Computed values

Within ωB97X-D3(BJ), the pre-reaction complex of the gas-phase ligand exchange Ta(CH₃)₃Cl₂ + AlH₃ → TaH(CH₃)₃Cl + AlH₂Cl (singlet) is found to have a Ta-Cl distance (bond that the reaction breaks) of 2.33 Å, a Ta-Cl Mayer bond order (bond that the reaction breaks) of 1.16, a Al-H distance (bond that the reaction breaks) of 1.68 Å, a Al-H Mayer bond order (bond that the reaction breaks) of 0.40, a Ta-H distance (bond that the reaction forms) of 1.90 Å and a Ta-H Mayer bond order (bond that the reaction forms) of 0.50.

gaseous TaCl2Br2⁺ (singlet, cation of: dibromodichlorotantalum) was studied in ωB97X-D3(BJ), where its Ta-Cl distance (center to ligand) equals 2.204 Å, its Ta-Br distance (center to ligand) equals 2.342 Å, its Br-Ta-Br angle equals 109 degrees, its smallest Br-Ta-Cl angle equals 109 degrees, its largest Br-Ta-Cl angle equals 110 degrees and its Cl-Ta-Cl angle equals 110 degrees.